Calculated properties

RhI3 (rhodium triiodide) (space group C2/m, no. 12) by r2SCAN+rVV10 → mean atomic volume 33 Å3/atom
Pt12Pd6Rh (space group R-3, no. 148) by DFT (r2SCAN) → Fermi-level DOS projected onto Rh 4d orbitals (per eV per Rh atom) 1.49, Fermi-level DOS projected onto Pd 4d orbitals (per eV per Pd atom) 1.25, Fermi-level DOS projected onto Pt 5d orbitals (per eV per Pt atom) 1.32
Ni3Zr2As3 (space group Pnma, no. 62) by DFT (r2SCAN) → mean atoms-in-molecules (AIM) charge on Zr 1.68 e, mean atoms-in-molecules (AIM) charge on Ni -0.12 e, mean atoms-in-molecules (AIM) charge on As -1.00 e
V2TaScO6 (space group R3, no. 146) by hybrid DFT (HSE06) → maximum magnitude of the atomic-sphere moment μ(V) 2.14 μB
CuPdLaAs2 (space group I-4m2, no. 119) by DFT (r2SCAN) → free-carrier plasma frequency 3.95 eV, Fermi velocity vF (rms) 4.76 ×10⁵ m/s, figure of merit ρ0λ 16.2 ×10⁻¹⁶ Ω m², lowest plasma frequency ωp 3.72 eV, ωp,max 4.37 eV, ρλ product along the best axis 12.9 ×10⁻¹⁶ Ω m²
Hf2IrCu (space group Fm-3m) by DFT (r2SCAN) → ΔHf -0.6 eV per atom
Na2N2H18B12 (space group P-3m1, no. 164) by r2SCAN + SOC → spin splitting ΔEVB 0.00 meV, spin-splitting coefficient αVB 0.00 eV Å, energy separation of the spin-split conduction bands 0.00 meV, SOC-induced spin-splitting parameter α (conduction band) 0.00 eV Å
SrBiOsO6 (space group P-31c) by hybrid DFT (HSE06) → computed E_gap 0.0 eV
ErPbCsCl6 (space group P312, no. 149) by r2SCAN+rVV10 → nearest-neighbour Er–Cl distance 2.61 Å, nearest-neighbour Pb–Cl distance 2.88 Å, nearest-neighbour Cs–Cl distance 3.43 Å
BaAuZn (space group C2/m) by DFT (r2SCAN) → Fermi-level DOS projected onto Ba 5d orbitals (per eV per Ba atom) 0.83, Fermi-level DOS projected onto Au 5d orbitals (per eV per Au atom) 0.056, Fermi-level DOS projected onto Zn 3d orbitals (per eV per Zn atom) 0.004
GaCr2VO6 (space group R3) by r2SCAN+U → mean atomic volume 10 Å3/atom
Na2PbUCl8 (space group P2/m) by r2SCAN+U → DOS effective mass md* of the conduction band 17 mₑ, conduction band effective density of states Nc at 300 K 1.7e+21 per cm³, E(next same-spin CB) − E(lowest CB) 0.47 eV, energy of the opposite-spin conduction band minimum above the CBM 1.06 eV, effective mass of holes 0.94 mₑ, m*_DOS,h 2.6 mₑ